Computed values

With r2SCAN, we obtain for Na2BSO4F3 (P-1) an E_f of -2.43 eV atom⁻¹.
With r2SCAN, we obtain for GaCmTeO₆ (P3̄1c, #163) an E_f of -2.15 eV atom⁻¹.